Calculated properties

With PET-OMAD-S (machine-learned potential), we obtain for tetragonal Ca5PdAg4 in P4/mmm a lowest optical phonon at the zone centre (negative if imaginary) of 39.17 cm⁻¹.
Calculations on As5P3 in P1 (P1 order with 75% unlike pairs) with r²SCAN+D3(BJ) yield an energy of formation of 0.0 eV/atom.
With HSE06, we obtain for delafossite YCuO2 in R-3m a volume of 15 Å³/atom.
With SevenNet-l3i5 (machine-learned potential), we obtain for rhombohedral RuPtGe2Si2 in R-3m an elastic constant C11 of 143.9 GPa, an elastic constant C12 of 148.7 GPa, an elastic constant C13 of 128.6 GPa, an elastic constant C33 of 153.2 GPa and an elastic constant C44 of 4.04 GPa.
Calculations on C10H11NTe in P-1 (at 4 GPa) with rVV10 yield a mean electron mass of 2.35 m_e.
Calculations on rhombohedral elemental iron (Fe) in R-3m with r2SCAN yield a density of states within about 0.2 eV of the Fermi level of 1.244 states/eV per atom and a mean Fermi velocity of 3.166 10⁵ m/s.
Calculations on rhombohedral NaScBi2O6 in R3 with TM (remark: doubtful: the cell isn't fully relaxed) yield a hole mass (harmonic mean over directions) of 1.839 m_e.
Calculations on rhombohedral La2Te2S in R-3m with TASK yield a hole mass (harmonic mean over directions) of 1.297 m_e.
With r2SCAN, we obtain for cubic ordered Ba0.25Ca0.75O in Pm-3m a volume of 16 Å³/atom.
Calculations on monoclinic IrPt2PdSi4 in Pm (-0.8% uniaxial strain along [001]) with PET-OMAD-S (machine-learned potential) yield an energy relative to the unstrained cell of 0.563 meV/atom and a uniaxial stress, positive in tension of -1.492 GPa.
Calculations on orthorhombic Sc7Ni2Te2 in Imm2 (+1.5% uniaxial strain along [100]) with r²SCAN+rVV10 yield a volume of 21 Å³/atom.
With BEEF-vdW, we obtain for Ag4Ga3 in I4mm a volume of 19 Å³/atom.
With r2SCAN, we obtain for hexagonal RbKNaSb in P63mc a volume of 39 Å³/atom.
Calculations on orthorhombic Ba2BiTaO6 in Amm2 with PBEsol yield an energy of formation of -2.5 eV/atom.
With HSE06+BSE, we obtain for monoclinic Sr2MgO2I2 in C2/m a refractive index at 589 nm with excitons of 2.189.
Calculations on AuAg in P21/m with PBEsol yield a volume of 17 Å³/atom.